Calculated properties

AgMgBa, (001) surface slab, about 9 Å thick (on the ordered crystal's own axes) by hybrid DFT (HSE06) → work function Φ 2.18 eV
ordered AlTe0.5Se0.5, freestanding sheet by revTPSS → CBM depth below vacuum 3.29 eV
RbKAuBi (Ama2), Te substituting for Bi, 1 in 8 by DD-RSH-CAM → computed widest DOS gap near the Fermi level E_F 0.463 eV, net magnetic moment of the simulation cell (spin only) 1 μB, largest atomic spin magnetic moment 0.087 μB
AlAuNb(11-20) surface (P-6m2), 13.1 Å film by DFT-PBEsol → work function Φ 4.71 eV